compound; space group; case; functional; distance from Sc to its nearest atom (at the core) [Å]; Löwdin charge of Sc (at the core) [e]; distance of its best site from the core's centre [Å]; excess Voronoi volume of its best site in the clean core [%]
molybdenum; Im-3m, #229; Sc_Mo at a ⟨100⟩-type edge dislocation, b = ⟨100⟩, line direction ⟨011⟩, slip plane (011), defect spacing of 8.9 Å along the line; PBEsol; 2.57; 0.32; 1.3; 23.7